Calculations on MnCs$_{2}$F$_{6}$ in Fm$\bar{3}$m, cubic with DFT-PBEsol yield a net spin moment of 0.3 μB/atom.